{"compound": "rubidium", "space_group": "Im-3m", "observed": "resistivity = 12.5 μΩ cm (bcc, 293 K)", "method": "r²SCAN", "resistivity at 300 K [μΩ cm]": 5.0}
{"compound": "L12 Pt3Sn", "space_group": "Pm-3m", "system": "pressurized to 6 GPa", "method": "optB88-vdW", "density of states within about 0.2 eV of the Fermi level [states/eV per atom]": 0.320, "mean Fermi velocity [10⁵ m/s]": 3.005}
{"compound": "KMgBi", "space_group": "P4/nmm", "method": "WC", "remark": "doubtful: it includes the strain energy of another functional's geometry", "formation energy [eV/atom]": -0.52}
{"compound": "Ta2RhCu", "space_group": "I4/mmm", "method": "LDA", "density of states within about 0.2 eV of the Fermi level [states/eV per atom]": 0.807, "mean Fermi velocity [10⁵ m/s]": 4.545}
{"compound": "Ti3Ni2", "space_group": "P-3m1", "method": "r²SCAN", "remark": "doubtful", "lowest optical phonon at the zone centre (negative if imaginary) [cm⁻¹]": 168.0}
{"compound": "HfZrNb2N4", "space_group": "Cmmm", "method": "GGA-PBEsol", "calculated band gap [eV]": 0.00}
{"compound": "SrRh2Ge2", "space_group": "I4/mmm", "method": "GGA-PBE", "density of states within about 0.2 eV of the Fermi level [states/eV per atom]": 0.316}
{"compound": "zinc-blende boron phosphide", "space_group": "F-43m", "observed": "thermal conductivity = 490 W/(m K)", "method": "PET-MAD-S 1.6 (machine-learned potential)", "mean lattice thermal conductivity at 300 K [W/(m K)]": 465.6, "mean lattice thermal conductivity at 300 K with a single isotope of each element [W/(m K)]": 513.8}